Q: What does DFT-r2SCAN give for the recoil ejection of SiCl from the surface of 2×1 reconstructed (100) face of silicon with one OH and one hydrogen per dimer in a same-side arrangement along the row, after 0.8 OH groups per square nanometer are swapped for chlorine (COM kick to SiCl along the outward normal, 3 Si-Si bonds to slab, group's Si at depth 2.10 Å from topmost atom, A_cell = 1.18 nm², T = 0 K) (remark: this method missed its lab check on differences between elements' cohesive energies)?
A: The energy to remove a neutral SiCl fragment to infinity without any relaxation is 6.39 eV.

Task: estimate the DFT-r2SCAN result for the recoil ejection of Cl from the surface of clean Mo(100) surface after addition of 20.2 Cl/nm² (Cl coordinated to 1 Mo of the surface, topmost atom 2.27 Å higher, Cl kicked straight out along the normal, lateral cell area 0.79 nm², 0 K) (remark: this method missed its lab check on differences between elements' cohesive energies).
Answer: E_removal (neutral Cl to infinite separation, unrelaxed) 3.70 eV

Q: What does DFT-r2SCAN give for the recoil ejection of S from the surface of reconstructed clean m-HfO2(001) surface, subsequently with S substituted for O at 2.8 nm⁻² (S recoil perpendicular to and away from the surface, outermost site, 2 S–Hf surface bonds, cell area 1.06 nm², 0 K) (remark: not checked against measurements)?
A: The E_removal (neutral S to infinite separation, unrelaxed) is 7.90 eV.

Task: estimate the DFT-r2SCAN result for the recoil ejection of GeF2 from the surface of initially clean asymmetric-dimer Ge(100)-p(2×2) with HF added to a coverage of 6.3 × 10¹⁴ cm⁻² (COM kick to GeF2 along the outward normal, 2 Ge-Ge bonds to slab, group's Ge at depth 3.38 Å from topmost atom, A_cell = 1.28 nm², T = 0 K) (remark: this method missed its lab check on differences between elements' cohesive energies).
Answer: energy to remove a neutral GeF2 fragment to infinity without any relaxation 2.75 eV

Task: estimate the DFT-r2SCAN result for the recoil ejection of InF from the surface of clean amorphous InGaZnO4 after replacing O with 2 F at 0.9 nm⁻² (kick along the outward normal to the group InF as a whole with ligands that it shared with its neighbours, which has 3 In-O and 1 F-Ga bonds to the surface and whose In lies 1.10 Å below the highest atom, 1.16 nm² cell at 0 K) (remark: not checked against measurements; a learned potential made the glass).
Answer: energy to remove a neutral InF fragment to infinity without any relaxation 7.27 eV

Task: estimate the RPBE on r2SCAN geometries result for the recoil ejection of TiO from the surface of initially bare TiN(100), then modified (N replaced by 2 O: 8.4 per nm²) (kick along the outward normal to the group TiO as a whole with ligands that it shared with its neighbours, which has 3 Ti-O and 1 O-Ti bonds to the surface and whose Ti lies 0.61 Å below the highest atom, 0.71 nm² cell at 0 K) (remark: not checked against measurements).
Answer: energy to remove a neutral TiO fragment to infinity without any relaxation 11.51 eV

Task: estimate the r2SCAN+rVV10 on r2SCAN geometries result for the recoil ejection of AlCl from the surface of rearranged form of amorphous Al2O3 with OH, then modified (added HCl: 0.9 per nm²) (kick along the outward normal to the group fragment of 1 Al and 1 Cl as a whole, which has 4 Al-O bonds to the surface and whose Al lies 2.50 Å below the highest atom, 1.11 nm² cell at 0 K) (remark: not checked against measurements; a learned potential made the glass).
Answer: frozen-atom removal energy (to take neutral fragment of 1 Al and 1 Cl far away with every atom frozen) 12.71 eV